Computed values

PET-MAD-S 1.6 (machine-learned potential) run on SnNbS₂ in P6₃/mmc, neutral Sn-on-Nb antisite, 32-atom cell, from the pure elements finished: E_f = 4.74 eV
DFT (PBEsol) run on TiZrHf₂O₈ in I4̄2m, neutral Zr-on-Hf antisite, 24-atom cell, from the pure elements (remark: doubtful) finished: E_f = 0.30 eV